Simulation summary

Cs6W2O9 [Fm-3m] | r²SCANh | heat of formation: -2.1 eV per atom